Computed values

Compound	Symmetry	System	Functional	Remark	Result	measured
rhombohedral VSiO₃	R3̄, No. 148	temperature: 300	r²SCAN+U	without scattering by spins	phonon thermal conductivity κph in the direction where it is highest, from the Boltzmann equation with r2SCAN+U at 300 K 33.00 W m-1 K-1; average lattice thermal conductivity of the isotopically pure crystal at 300 K (BTE, r2SCAN+U) 32.51 W m-1 K-1; κL along a at 300 K (BTE, r2SCAN+U) 33.00 W m-1 K-1; b-axis lattice thermal conductivity κl at T = 300 K from Boltzmann transport theory at the r²SCAN+U level 33.00 W m-1 K-1; κL along c at 300 K (r2SCAN+U, phonon BTE) 31.30 W m-1 K-1	-
rhombohedral WBO₃	R3̄c, No. 167	temperature: 300	r²SCAN+U	without scattering by spins	phonon thermal conductivity κph in the direction where it is highest, from the Boltzmann equation with r2SCAN+U at 300 K 36.07 W m-1 K-1; average lattice thermal conductivity of the isotopically pure crystal at 300 K (BTE, r2SCAN+U) 36.05 W m-1 K-1; κL along a at 300 K (BTE, r2SCAN+U) 36.07 W m-1 K-1; b-axis lattice thermal conductivity κl at T = 300 K from Boltzmann transport theory at the r²SCAN+U level 36.07 W m-1 K-1; κL along c at 300 K (r2SCAN+U, phonon BTE) 33.56 W m-1 K-1	-
orthorhombic FeGeO₃F	Amm2, No. 38	temperature: 300, grain: 20	r²SCAN+U	without scattering by spins	phonon thermal conductivity κph in the direction where it is highest, from the Boltzmann equation with r2SCAN+U at 300 K 17.53 W m-1 K-1; average lattice thermal conductivity of the isotopically pure crystal at 300 K (BTE, r2SCAN+U) 11.81 W m-1 K-1; κL along a at 300 K (BTE, r2SCAN+U) 17.53 W m-1 K-1; b-axis lattice thermal conductivity κl at T = 300 K from Boltzmann transport theory at the r²SCAN+U level 12.11 W m-1 K-1; κL along c at 300 K (r2SCAN+U, phonon BTE) 5.35 W m-1 K-1	-
orthorhombic CsCuO₂ (cesium copper oxide)	Cmcm, No. 63	temperature: 300	r²SCAN+U	-	phonon thermal conductivity κph in the direction where it is highest, from the Boltzmann equation with r2SCAN+U at 300 K 12.03 W m-1 K-1; average lattice thermal conductivity of the isotopically pure crystal at 300 K (BTE, r2SCAN+U) 4.88 W m-1 K-1; four-phonon scattering fraction for heat-carrying modes at 300 K from the Boltzmann transport equation with r2SCAN+U 17.0 %; Λ50 (r2SCAN+U phonon BTE, 300 K) 8.9 nm; κL along a at 300 K (BTE, r2SCAN+U) 1.06 W m-1 K-1; b-axis lattice thermal conductivity κl at T = 300 K from Boltzmann transport theory at the r²SCAN+U level 1.27 W m-1 K-1	-
CuPd3O4	Pmna	temperature: 300	r²SCAN+U	without scattering by spins	phonon thermal conductivity κph in the direction where it is highest, from the Boltzmann equation with r2SCAN+U at 300 K 58.87 W m-1 K-1; average lattice thermal conductivity of the isotopically pure crystal at 300 K (BTE, r2SCAN+U) 61.10 W m-1 K-1; κL along a at 300 K (BTE, r2SCAN+U) 58.67 W m-1 K-1; b-axis lattice thermal conductivity κl at T = 300 K from Boltzmann transport theory at the r²SCAN+U level 50.78 W m-1 K-1; κL along c at 300 K (r2SCAN+U, phonon BTE) 58.87 W m-1 K-1	-
monoclinic SmBiV₂W₂O₁₂	P2₁, No. 4	temperature: 300	r²SCAN+U	without scattering by spins	phonon thermal conductivity κph in the direction where it is highest, from the Boltzmann equation with r2SCAN+U at 300 K 3.37 W m-1 K-1; average lattice thermal conductivity of the isotopically pure crystal at 300 K (BTE, r2SCAN+U) 2.59 W m-1 K-1; κL along a at 300 K (BTE, r2SCAN+U) 2.39 W m-1 K-1; b-axis lattice thermal conductivity κl at T = 300 K from Boltzmann transport theory at the r²SCAN+U level 3.37 W m-1 K-1; κL along c at 300 K (r2SCAN+U, phonon BTE) 1.99 W m-1 K-1	-
monoclinic Ni₅O₇ (nickel oxide)	C2/m, No. 12	temperature: 300	r²SCAN+U	without scattering by spins	phonon thermal conductivity κph in the direction where it is highest, from the Boltzmann equation with r2SCAN+U at 300 K 29.99 W m-1 K-1; average lattice thermal conductivity of the isotopically pure crystal at 300 K (BTE, r2SCAN+U) 18.50 W m-1 K-1; κL along a at 300 K (BTE, r2SCAN+U) 12.93 W m-1 K-1; b-axis lattice thermal conductivity κl at T = 300 K from Boltzmann transport theory at the r²SCAN+U level 29.99 W m-1 K-1; κL along c at 300 K (r2SCAN+U, phonon BTE) 10.01 W m-1 K-1	-
rhombohedral ScAl₂MoO₆ (scandium aluminum molybdenum oxide)	R3̄m, No. 166	temperature: 300, grain: 20	r²SCAN+U	without scattering by spins	phonon thermal conductivity κph in the direction where it is highest, from the Boltzmann equation with r2SCAN+U at 300 K 28.73 W m-1 K-1; average lattice thermal conductivity of the isotopically pure crystal at 300 K (BTE, r2SCAN+U) 24.94 W m-1 K-1; κL along a at 300 K (BTE, r2SCAN+U) 28.73 W m-1 K-1; b-axis lattice thermal conductivity κl at T = 300 K from Boltzmann transport theory at the r²SCAN+U level 28.73 W m-1 K-1; κL along c at 300 K (r2SCAN+U, phonon BTE) 16.22 W m-1 K-1	-
cubic HgCo₂O₄ (mercury cobalt oxide)	Fd3̄m, No. 227	temperature: 300	r²SCAN+U	-	phonon thermal conductivity κph in the direction where it is highest, from the Boltzmann equation with r2SCAN+U at 300 K 11.13 W m-1 K-1; average lattice thermal conductivity of the isotopically pure crystal at 300 K (BTE, r2SCAN+U) 11.24 W m-1 K-1; four-phonon scattering fraction for heat-carrying modes at 300 K from the Boltzmann transport equation with r2SCAN+U 7.2 %; Λ50 (r2SCAN+U phonon BTE, 300 K) 15.8 nm; κL along a at 300 K (BTE, r2SCAN+U) 11.13 W m-1 K-1; b-axis lattice thermal conductivity κl at T = 300 K from Boltzmann transport theory at the r²SCAN+U level 11.13 W m-1 K-1	-
rhombohedral Mg₄VO₅ (magnesium vanadium oxide)	R3̄m, No. 166	temperature: 300	r²SCAN+U	without scattering by spins	phonon thermal conductivity κph in the direction where it is highest, from the Boltzmann equation with r2SCAN+U at 300 K 30.88 W m-1 K-1; average lattice thermal conductivity of the isotopically pure crystal at 300 K (BTE, r2SCAN+U) 28.88 W m-1 K-1; κL along a at 300 K (BTE, r2SCAN+U) 30.88 W m-1 K-1; b-axis lattice thermal conductivity κl at T = 300 K from Boltzmann transport theory at the r²SCAN+U level 30.88 W m-1 K-1; κL along c at 300 K (r2SCAN+U, phonon BTE) 17.61 W m-1 K-1	-
orthorhombic La₂Cu₂O₅ (lanthanum copper oxide)	Pna2₁, No. 33	temperature: 300	r²SCAN+U	without scattering by spins	phonon thermal conductivity κph in the direction where it is highest, from the Boltzmann equation with r2SCAN+U at 300 K 5.98 W m-1 K-1; average lattice thermal conductivity of the isotopically pure crystal at 300 K (BTE, r2SCAN+U) 4.90 W m-1 K-1; κL along a at 300 K (BTE, r2SCAN+U) 4.46 W m-1 K-1; b-axis lattice thermal conductivity κl at T = 300 K from Boltzmann transport theory at the r²SCAN+U level 5.98 W m-1 K-1; κL along c at 300 K (r2SCAN+U, phonon BTE) 4.19 W m-1 K-1	-
tetragonal Ge₂WO₆	P4₂/mnm, No. 136	temperature: 300	r²SCAN+U	without scattering by spins	phonon thermal conductivity κph in the direction where it is highest, from the Boltzmann equation with r2SCAN+U at 300 K 16.61 W m-1 K-1; average lattice thermal conductivity of the isotopically pure crystal at 300 K (BTE, r2SCAN+U) 16.22 W m-1 K-1; κL along a at 300 K (BTE, r2SCAN+U) 15.57 W m-1 K-1; b-axis lattice thermal conductivity κl at T = 300 K from Boltzmann transport theory at the r²SCAN+U level 15.57 W m-1 K-1; κL along c at 300 K (r2SCAN+U, phonon BTE) 16.61 W m-1 K-1	-
rhombohedral WMo(BO₃)₂	R3̄, No. 148	temperature: 300	r²SCAN+U	without scattering by spins	phonon thermal conductivity κph in the direction where it is highest, from the Boltzmann equation with r2SCAN+U at 300 K 31.90 W m-1 K-1; average lattice thermal conductivity of the isotopically pure crystal at 300 K (BTE, r2SCAN+U) 30.85 W m-1 K-1; κL along a at 300 K (BTE, r2SCAN+U) 31.90 W m-1 K-1; b-axis lattice thermal conductivity κl at T = 300 K from Boltzmann transport theory at the r²SCAN+U level 31.90 W m-1 K-1; κL along c at 300 K (r2SCAN+U, phonon BTE) 25.37 W m-1 K-1	-
rhombohedral CoCr(BO₃)₂	R3̄, No. 148	temperature: 300	r²SCAN+U	without scattering by spins	phonon thermal conductivity κph in the direction where it is highest, from the Boltzmann equation with r2SCAN+U at 300 K 49.79 W m-1 K-1; average lattice thermal conductivity of the isotopically pure crystal at 300 K (BTE, r2SCAN+U) 48.09 W m-1 K-1; κL along a at 300 K (BTE, r2SCAN+U) 49.79 W m-1 K-1; b-axis lattice thermal conductivity κl at T = 300 K from Boltzmann transport theory at the r²SCAN+U level 49.79 W m-1 K-1; κL along c at 300 K (r2SCAN+U, phonon BTE) 42.70 W m-1 K-1	-
tetragonal MgNiO₂ (magnesium nickel oxide)	P4/mmm, No. 123	temperature: 300	r²SCAN+U	without scattering by spins	phonon thermal conductivity κph in the direction where it is highest, from the Boltzmann equation with r2SCAN+U at 300 K 46.80 W m-1 K-1; average lattice thermal conductivity of the isotopically pure crystal at 300 K (BTE, r2SCAN+U) 48.05 W m-1 K-1; κL along a at 300 K (BTE, r2SCAN+U) 46.80 W m-1 K-1; b-axis lattice thermal conductivity κl at T = 300 K from Boltzmann transport theory at the r²SCAN+U level 46.80 W m-1 K-1; κL along c at 300 K (r2SCAN+U, phonon BTE) 42.66 W m-1 K-1	-
monoclinic CuAuO₂ (copper gold oxide)	P2₁/c, No. 14	temperature: 300	r²SCAN+U	-	phonon thermal conductivity κph in the direction where it is highest, from the Boltzmann equation with r2SCAN+U at 300 K 14.97 W m-1 K-1; average lattice thermal conductivity of the isotopically pure crystal at 300 K (BTE, r2SCAN+U) 11.70 W m-1 K-1; four-phonon scattering fraction for heat-carrying modes at 300 K from the Boltzmann transport equation with r2SCAN+U 18.6 %; Λ50 (r2SCAN+U phonon BTE, 300 K) 24.5 nm; κL along a at 300 K (BTE, r2SCAN+U) 9.37 W m-1 K-1; b-axis lattice thermal conductivity κl at T = 300 K from Boltzmann transport theory at the r²SCAN+U level 10.32 W m-1 K-1	-
tetragonal LiFe₂Ga₂RhO₈	P4₃2₁2, No. 96	temperature: 300, grain: 50	r²SCAN+U	without scattering by spins	phonon thermal conductivity κph in the direction where it is highest, from the Boltzmann equation with r2SCAN+U at 300 K 17.55 W m-1 K-1; average lattice thermal conductivity of the isotopically pure crystal at 300 K (BTE, r2SCAN+U) 17.43 W m-1 K-1; κL along a at 300 K (BTE, r2SCAN+U) 17.55 W m-1 K-1; b-axis lattice thermal conductivity κl at T = 300 K from Boltzmann transport theory at the r²SCAN+U level 17.55 W m-1 K-1; κL along c at 300 K (r2SCAN+U, phonon BTE) 16.98 W m-1 K-1	-
MgTi(BO3)2	R-3	temperature: 300	r²SCAN+U	-	phonon thermal conductivity κph in the direction where it is highest, from the Boltzmann equation with r2SCAN+U at 300 K 15.35 W m-1 K-1; average lattice thermal conductivity of the isotopically pure crystal at 300 K (BTE, r2SCAN+U) 13.99 W m-1 K-1; four-phonon scattering fraction for heat-carrying modes at 300 K from the Boltzmann transport equation with r2SCAN+U 4.7 %; Λ50 (r2SCAN+U phonon BTE, 300 K) 25.6 nm; κL along a at 300 K (BTE, r2SCAN+U) 15.35 W m-1 K-1; b-axis lattice thermal conductivity κl at T = 300 K from Boltzmann transport theory at the r²SCAN+U level 15.35 W m-1 K-1	-
trigonal KFePt₂O₆ (potassium iron platinum oxide)	P3̄1m, No. 162	temperature: 300	r²SCAN+U	without scattering by spins	phonon thermal conductivity κph in the direction where it is highest, from the Boltzmann equation with r2SCAN+U at 300 K 8.41 W m-1 K-1; average lattice thermal conductivity of the isotopically pure crystal at 300 K (BTE, r2SCAN+U) 5.97 W m-1 K-1; κL along a at 300 K (BTE, r2SCAN+U) 8.41 W m-1 K-1; b-axis lattice thermal conductivity κl at T = 300 K from Boltzmann transport theory at the r²SCAN+U level 8.41 W m-1 K-1; κL along c at 300 K (r2SCAN+U, phonon BTE) 0.99 W m-1 K-1	-
cubic Mg₃MnO₄ (magnesium manganese oxide)	Pm3̄m, No. 221	temperature: 300, grain: 20	r²SCAN+U	without scattering by spins	phonon thermal conductivity κph in the direction where it is highest, from the Boltzmann equation with r2SCAN+U at 300 K 23.94 W m-1 K-1; average lattice thermal conductivity of the isotopically pure crystal at 300 K (BTE, r2SCAN+U) 24.58 W m-1 K-1; κL along a at 300 K (BTE, r2SCAN+U) 23.94 W m-1 K-1; b-axis lattice thermal conductivity κl at T = 300 K from Boltzmann transport theory at the r²SCAN+U level 23.94 W m-1 K-1; κL along c at 300 K (r2SCAN+U, phonon BTE) 23.94 W m-1 K-1	-
tetragonal CuO (copper oxide)	P4₂/m, No. 84	temperature: 300, grain: 50	r²SCAN+U	without scattering by spins	phonon thermal conductivity κph in the direction where it is highest, from the Boltzmann equation with r2SCAN+U at 300 K 25.02 W m-1 K-1; average lattice thermal conductivity of the isotopically pure crystal at 300 K (BTE, r2SCAN+U) 25.08 W m-1 K-1; κL along a at 300 K (BTE, r2SCAN+U) 25.02 W m-1 K-1; b-axis lattice thermal conductivity κl at T = 300 K from Boltzmann transport theory at the r²SCAN+U level 25.02 W m-1 K-1; κL along c at 300 K (r2SCAN+U, phonon BTE) 23.38 W m-1 K-1	CuO (C2/c): thermal conductivity 17.65 W/(m K) (300 K), thermal conductivity 17.6 W/(m K) (300 K)
monoclinic CuNiO₂ (copper nickel oxide)	C2/m, No. 12	temperature: 300	r²SCAN+U	without scattering by spins	phonon thermal conductivity κph in the direction where it is highest, from the Boltzmann equation with r2SCAN+U at 300 K 34.17 W m-1 K-1; average lattice thermal conductivity of the isotopically pure crystal at 300 K (BTE, r2SCAN+U) 30.45 W m-1 K-1; κL along a at 300 K (BTE, r2SCAN+U) 24.83 W m-1 K-1; b-axis lattice thermal conductivity κl at T = 300 K from Boltzmann transport theory at the r²SCAN+U level 34.17 W m-1 K-1; κL along c at 300 K (r2SCAN+U, phonon BTE) 25.05 W m-1 K-1	-
monoclinic TiV₂O₇ (titanium vanadium oxide)	P2₁/c, No. 14	temperature: 300	r²SCAN+U	-	phonon thermal conductivity κph in the direction where it is highest, from the Boltzmann equation with r2SCAN+U at 300 K 2.29 W m-1 K-1; average lattice thermal conductivity of the isotopically pure crystal at 300 K (BTE, r2SCAN+U) 1.69 W m-1 K-1; four-phonon scattering fraction for heat-carrying modes at 300 K from the Boltzmann transport equation with r2SCAN+U 27.8 %; Λ50 (r2SCAN+U phonon BTE, 300 K) 5.9 nm; κL along a at 300 K (BTE, r2SCAN+U) 1.62 W m-1 K-1; b-axis lattice thermal conductivity κl at T = 300 K from Boltzmann transport theory at the r²SCAN+U level 1.46 W m-1 K-1	-
WO3	P63	temperature: 300	r²SCAN+U	-	phonon thermal conductivity κph in the direction where it is highest, from the Boltzmann equation with r2SCAN+U at 300 K 8.14 W m-1 K-1; average lattice thermal conductivity of the isotopically pure crystal at 300 K (BTE, r2SCAN+U) 6.30 W m-1 K-1; four-phonon scattering fraction for heat-carrying modes at 300 K from the Boltzmann transport equation with r2SCAN+U 6.3 %; Λ50 (r2SCAN+U phonon BTE, 300 K) 16.1 nm; κL along a at 300 K (BTE, r2SCAN+U) 5.30 W m-1 K-1; b-axis lattice thermal conductivity κl at T = 300 K from Boltzmann transport theory at the r²SCAN+U level 5.30 W m-1 K-1	-
orthorhombic CuPdO₂ (copper palladium oxide)	Pmna, No. 53	temperature: 300	r²SCAN+U	without scattering by spins	phonon thermal conductivity κph in the direction where it is highest, from the Boltzmann equation with r2SCAN+U at 300 K 63.00 W m-1 K-1; average lattice thermal conductivity of the isotopically pure crystal at 300 K (BTE, r2SCAN+U) 63.78 W m-1 K-1; κL along a at 300 K (BTE, r2SCAN+U) 58.50 W m-1 K-1; b-axis lattice thermal conductivity κl at T = 300 K from Boltzmann transport theory at the r²SCAN+U level 58.40 W m-1 K-1; κL along c at 300 K (r2SCAN+U, phonon BTE) 63.00 W m-1 K-1	-
RbCuO	I4/mmm	temperature: 300	r²SCAN+U	-	phonon thermal conductivity κph in the direction where it is highest, from the Boltzmann equation with r2SCAN+U at 300 K 2.06 W m-1 K-1; average lattice thermal conductivity of the isotopically pure crystal at 300 K (BTE, r2SCAN+U) 1.96 W m-1 K-1; four-phonon scattering fraction for heat-carrying modes at 300 K from the Boltzmann transport equation with r2SCAN+U 11.2 %; Λ50 (r2SCAN+U phonon BTE, 300 K) 17.0 nm; κL along a at 300 K (BTE, r2SCAN+U) 1.91 W m-1 K-1; b-axis lattice thermal conductivity κl at T = 300 K from Boltzmann transport theory at the r²SCAN+U level 1.91 W m-1 K-1	-
monoclinic Na₂PbNiO₄ (sodium lead nickel oxide)	P2/c, No. 13	temperature: 300	r²SCAN+U	without scattering by spins	phonon thermal conductivity κph in the direction where it is highest, from the Boltzmann equation with r2SCAN+U at 300 K 5.63 W m-1 K-1; average lattice thermal conductivity of the isotopically pure crystal at 300 K (BTE, r2SCAN+U) 4.53 W m-1 K-1; κL along a at 300 K (BTE, r2SCAN+U) 3.69 W m-1 K-1; b-axis lattice thermal conductivity κl at T = 300 K from Boltzmann transport theory at the r²SCAN+U level 4.49 W m-1 K-1; κL along c at 300 K (r2SCAN+U, phonon BTE) 5.63 W m-1 K-1	-
rhombohedral NiRu(BO₃)₂	R3̄, No. 148	temperature: 300	r²SCAN+U	without scattering by spins	phonon thermal conductivity κph in the direction where it is highest, from the Boltzmann equation with r2SCAN+U at 300 K 19.86 W m-1 K-1; average lattice thermal conductivity of the isotopically pure crystal at 300 K (BTE, r2SCAN+U) 18.58 W m-1 K-1; κL along a at 300 K (BTE, r2SCAN+U) 19.86 W m-1 K-1; b-axis lattice thermal conductivity κl at T = 300 K from Boltzmann transport theory at the r²SCAN+U level 19.86 W m-1 K-1; κL along c at 300 K (r2SCAN+U, phonon BTE) 14.61 W m-1 K-1	-
monoclinic AlCrO₂(OH)₂	Pm, No. 6	temperature: 300, grain: 20	r²SCAN+U	without scattering by spins	phonon thermal conductivity κph in the direction where it is highest, from the Boltzmann equation with r2SCAN+U at 300 K 42.28 W m-1 K-1; average lattice thermal conductivity of the isotopically pure crystal at 300 K (BTE, r2SCAN+U) 32.73 W m-1 K-1; κL along a at 300 K (BTE, r2SCAN+U) 28.99 W m-1 K-1; b-axis lattice thermal conductivity κl at T = 300 K from Boltzmann transport theory at the r²SCAN+U level 42.28 W m-1 K-1; κL along c at 300 K (r2SCAN+U, phonon BTE) 25.95 W m-1 K-1	-
NiAs2O6	P-31m	temperature: 300	r²SCAN+U+rVV10	without scattering by spins	phonon thermal conductivity κph in the direction where it is highest, from the Boltzmann equation with r2SCAN+U at 300 K 28.19 W m-1 K-1; average lattice thermal conductivity of the isotopically pure crystal at 300 K (BTE, r2SCAN+U) 24.67 W m-1 K-1; κL along a at 300 K (BTE, r2SCAN+U) 28.19 W m-1 K-1; b-axis lattice thermal conductivity κl at T = 300 K from Boltzmann transport theory at the r²SCAN+U level 28.19 W m-1 K-1; κL along c at 300 K (r2SCAN+U, phonon BTE) 16.91 W m-1 K-1	-
trigonal Cu₆In₅AlO₁₂ (copper indium aluminum oxide)	P3̄1m, No. 162	temperature: 300, grain: 50	r²SCAN+U	-	phonon thermal conductivity κph in the direction where it is highest, from the Boltzmann equation with r2SCAN+U at 300 K 16.18 W m-1 K-1; average lattice thermal conductivity of the isotopically pure crystal at 300 K (BTE, r2SCAN+U) 15.63 W m-1 K-1; four-phonon scattering fraction for heat-carrying modes at 300 K from the Boltzmann transport equation with r2SCAN+U 16.3 %; Λ50 (r2SCAN+U phonon BTE, 300 K) 148.4 nm; κL along a at 300 K (BTE, r2SCAN+U) 16.18 W m-1 K-1; b-axis lattice thermal conductivity κl at T = 300 K from Boltzmann transport theory at the r²SCAN+U level 16.18 W m-1 K-1	-
cubic Mg₃VO₄ (magnesium vanadium oxide)	Pm3̄m, No. 221	temperature: 300, grain: 20	r²SCAN+U	without scattering by spins	phonon thermal conductivity κph in the direction where it is highest, from the Boltzmann equation with r2SCAN+U at 300 K 44.66 W m-1 K-1; average lattice thermal conductivity of the isotopically pure crystal at 300 K (BTE, r2SCAN+U) 46.97 W m-1 K-1; κL along a at 300 K (BTE, r2SCAN+U) 44.66 W m-1 K-1; b-axis lattice thermal conductivity κl at T = 300 K from Boltzmann transport theory at the r²SCAN+U level 44.66 W m-1 K-1; κL along c at 300 K (r2SCAN+U, phonon BTE) 44.66 W m-1 K-1	-